| formula | symmetry | system | functional | result |
|---|---|---|---|---|
| CsTiO6Cl | P312 | ε_biax = +2.4% in the (0001) plane | r2SCAN meta-GGA | static dielectric constant ε_0 14 |
| TiV2MoN4 (titanium vanadium molybdenum nitride) | P3m1 | - | HSEsol | calculated E_gap 0.0 eV |
| Pd3AuInSn intermetallic | P3m1 | - | HSE06 hybrid DFT | DOS within ~0.2 eV of E_F 0.309 states/eV per atom |
| AlNbO4 (aluminum niobium oxide) | P2/c | - | SevenNet-l3i5+D3(BJ) (machine-learned potential) | E_f -2.8 eV per atom |